{"compound": "rhombohedral KPdRhF6 (potassium palladium rhodium fluoride)", "space_group": "#146", "method": "r2SCAN", "computed minimum direct band gap [eV]": 0.85}
{"compound": "Na2Cd4S5", "space_group": "R3m", "method": "r2SCANh", "computed minimum direct band gap [eV]": 2.16, "mass density [g/cm^3]": 4.15, "decomposition energy (negative if stable) [meV per atom]": 33}
{"compound": "rhombohedral NaLa2TaO6 (sodium lanthanum tantalum oxide)", "space_group": "#146", "method": "r2SCANh", "computed minimum direct band gap [eV]": 5.67, "mass density [g/cm^3]": 6.86}
{"compound": "monoclinic LiNdS2 (lithium neodymium sulfide)", "space_group": "#6", "method": "HSE06", "remark": "4f levels left out", "computed minimum direct band gap [eV]": 0.90}
{"compound": "chalcopyrite silver gallium selenide", "method": "HSE06", "computed minimum direct band gap [eV]": 1.40, "experiment": "band gap = 1.83 eV (direct)"}
{"compound": "tetragonal RbHgF3 (rubidium mercury fluoride)", "space_group": "#123", "method": "HSE06", "computed minimum direct band gap [eV]": 5.17, "mass density [g/cm^3]": 6.25}
{"compound": "orthorhombic TlCaI3 (thallium calcium iodide)", "space_group": "#74", "method": "HSEsol", "computed minimum direct band gap [eV]": 3.96, "mass density [g/cm^3]": 5.01, "decomposition energy (negative if stable) [meV per atom]": 43}
{"compound": "monoclinic CsAgPtTe2 (cesium silver platinum telluride)", "space_group": "#10", "method": "r2SCAN", "computed minimum direct band gap [eV]": 0.94}
{"compound": "monoclinic AlTiTaO6 (aluminum titanium tantalum oxide)", "space_group": "#8", "method": "HSE06", "computed minimum direct band gap [eV]": 4.23}
{"compound": "monoclinic Na2PdO3 (sodium palladium oxide)", "space_group": "#12", "method": "HSE06", "computed minimum direct band gap [eV]": 3.00}
{"compound": "LiBeH3", "space_group": "P-1", "method": "r2SCAN", "computed minimum direct band gap [eV]": 5.48}
{"compound": "rhombohedral antimony triiodide", "method": "HSE06", "computed minimum direct band gap [eV]": 2.58, "experiment": "band gap = 2.3 eV"}
{"compound": "tetragonal Sr2FeOsO6 (strontium iron osmium oxide)", "space_group": "#83", "method": "r2SCAN+U", "computed minimum direct band gap [eV]": 1.08}
{"compound": "triclinic La2TaSbO8", "space_group": "#2", "method": "HSE06", "computed minimum direct band gap [eV]": 5.14, "mass density [g/cm^3]": 7.25}
{"compound": "SiH3Br", "space_group": "Cmc21", "method": "PBE+D3", "computed minimum direct band gap [eV]": 4.71}
{"compound": "γ-cesium tin bromide", "method": "HSEsol", "computed minimum direct band gap [eV]": 1.04, "computed band gap including spin-orbit coupling [eV]": 0.73, "mass density [g/cm^3]": 4.32, "decomposition energy (negative if stable) [meV per atom]": -8}
{"compound": "monoclinic TlBiOF2", "space_group": "#11", "method": "HSE06", "computed minimum direct band gap [eV]": 4.54}
{"compound": "Mg2ScCr3O8", "space_group": "C2", "method": "r2SCAN+U", "computed minimum direct band gap [eV]": 3.34}
{"compound": "rock-salt barium telluride", "method": "r2SCAN+rVV10", "computed minimum direct band gap [eV]": 2.27}
{"compound": "CsBiO2", "space_group": "C2/c", "method": "r2SCANh", "computed minimum direct band gap [eV]": 3.39, "computed band gap including spin-orbit coupling [eV]": 3.31, "mass density [g/cm^3]": 6.37, "decomposition energy (negative if stable) [meV per atom]": -17}
{"compound": "tetragonal lithium iron(III) oxide", "space_group": "#122", "method": "HSE06", "computed minimum direct band gap [eV]": 4.68, "mass density [g/cm^3]": 3.58, "experiment": "LiFeO2 (cubic, Fm-3m): density = 4.368 g/cm³ (single crystal)"}
{"compound": "orthorhombic barium thorate", "space_group": "#74", "method": "HSE06", "computed minimum direct band gap [eV]": 5.10}
{"compound": "orthorhombic Cs2CdTe2 (cesium cadmium telluride)", "space_group": "#72", "method": "PBE", "computed minimum direct band gap [eV]": 1.92}
{"compound": "rhombohedral cesium hexafluorobismuthate", "space_group": "#148", "method": "HSE06", "computed minimum direct band gap [eV]": 5.56}
{"compound": "monoclinic silver tetrachloropalladate", "space_group": "#14", "method": "HSE06", "computed minimum direct band gap [eV]": 2.09}
{"compound": "monoclinic Na2CoFe2O5 (sodium cobalt iron oxide)", "space_group": "#4", "method": "r2SCAN", "computed minimum direct band gap [eV]": 1.19}
{"compound": "Ge3SeS5", "space_group": "Cc", "method": "HSEsol", "computed minimum direct band gap [eV]": 3.15, "mass density [g/cm^3]": 3.20, "decomposition energy (negative if stable) [meV per atom]": 4}
{"compound": "orthorhombic scandium(III) sulfide", "space_group": "#70", "method": "HSE06", "computed minimum direct band gap [eV]": 2.02, "experiment": "band gap = 2.8 eV"}
{"compound": "trigonal LaAgCd2Te4 (lanthanum silver cadmium telluride)", "space_group": "#156", "method": "HSE06", "computed minimum direct band gap [eV]": 1.80}
{"compound": "triclinic BaBeSi2Te6", "space_group": "#1", "method": "HSE06", "computed minimum direct band gap [eV]": 2.07}
{"compound": "tetragonal Sr3Sc2O5Cl2", "space_group": "#139", "method": "r2SCAN0", "computed minimum direct band gap [eV]": 7.27, "mass density [g/cm^3]": 4.24, "decomposition energy (negative if stable) [meV per atom]": 0}
{"compound": "rhombohedral MgNiRe2O6 (magnesium nickel rhenium oxide)", "space_group": "#146", "method": "r2SCAN+U", "computed minimum direct band gap [eV]": 1.67}